{"compound": "β-Si3N4(0001) surface terminated with 6.0 NH2 and 6.0 NH per nm²", "system": "band of the wag of NH2 bonded to Hf and Si (mixed with the Si-N stretch of NH bonded to Hf and Si; the higher in wavenumber of 2 such; 2 modes per cell) at the reacting site after the step N-H* + N-HfCl3* → (N)2HfCl2* + HCl (earlier: HfCl4 binds at N-H and loses Cl as HCl), cell covering 1.5 square nanometres", "method": "DFT (PBEsol)", "remark": "such values missed their lab check in r2SCAN+rVV10; another conformer than in r2SCAN+rVV10; the product may have lower forms", "intensity-weighted band center in the harmonic approximation [1/cm]": 866}
{"compound": "α-cristobalite SiO2(101) with 4.9 single silanols per nm²", "system": "band of the bend of OH bonded to Hf and Zn (mixed with the torsion of OH bonded to Hf; one mode per cell) at the reacting site after the step Hf-O-H* + ZnEt2 → Hf-O-ZnEt* + C2H6 (earlier: HfCl4 binds at O-H and loses Cl as HCl, then H2O replaces the grafted group's Cl with OH, releasing HCl (three times)), 1.6 nm² cell", "method": "r2SCAN+rVV10", "remark": "such values missed their lab check in r2SCAN+rVV10; the product may have lower forms; less sure, as it couples to atoms that were held", "ν̃_harm [1/cm]": 368, "harmonic band position after H → D exchange [1/cm]": 299}
{"compound": "silicon (001) (clean, 2x1 reconstruction)", "system": "band of the symmetric Si-Cl stretch of Cl bonded to Si (mixed with the motion of the slab's own bonds; Si-Si stretch of Si bonded to three Cl and Si; the lower in wavenumber of 2 such; one mode per cell) at the reacting site after the step SiHCl3(g) → SiCl3* + H* (at the two atoms of one dimer (bare Si and bare Si)), cell covering 2.4 square nanometres", "method": "DFT (PBEsol)", "remark": "the product may have lower forms; less sure, as it couples to atoms that were held", "ν̃_harm [1/cm]": 362}
{"compound": "tungstenite (WS2)", "space_group": "#194", "system": "(C(S) + Va(W)) complex, 2H polytype, at the measured lattice, charge 0, C1 symmetry, local vibrational mode: the highest of 6", "method": "HSE06 hybrid DFT", "ν_harm [1/cm]": 875}
{"compound": "bare (10-10) surface of GaN", "system": "band of the rock of CH3 bonded to N (the 3rd highest in wavenumber of 3 such; one mode per cell) at the reacting site after the step SiMe3(NMe2) → SiMe3* + NMe2*, cell covering 1.0 square nanometres", "method": "r2SCAN+rVV10", "remark": "the product may have lower forms", "ν̃_harm [1/cm]": 1065, "harmonic band position after H → D exchange [1/cm]": 821}
{"compound": "bare monoclinic HfO2(-111)", "system": "band of the symmetric C-H stretch of CH3 bonded to N (the lower in wavenumber of 2 such; 2 modes per cell) at the reacting site after the step SiMe2(NMe2)2 → SiMe2(NMe2)* + NMe2*, 1.3 nm² cell", "method": "rev-vdW-DF2", "remark": "such values missed their lab check in r2SCAN+rVV10; the product may have lower forms", "intensity-weighted band center in the harmonic approximation [1/cm]": 2828}
{"compound": "bare Ir(111)", "system": "band of the Hf-N stretch of N bonded to two C, Hf and Ir (mixed with the skeletal bend at N bonded to two C, Hf and Ir; one mode per cell) at the reacting site after the step Hf(NMe2)4 → Hf(NMe2)3* + NMe2*, 1.0 nm² cell", "method": "rev-vdW-DF2", "remark": "such values missed their lab check in r2SCAN+rVV10; the product may have lower forms", "ν̃_harm [1/cm]": 514}
{"compound": "bare Ru(0001)", "system": "band of the Ru-O stretch of O bonded to Ru (one mode per cell) at the reacting site after the step RuO4 → RuO3* + O*, 1.0 nm² cell", "method": "r2SCAN+rVV10", "remark": "such values missed their lab check in r2SCAN+rVV10; the product may have lower forms", "ν̃_harm [1/cm]": 956}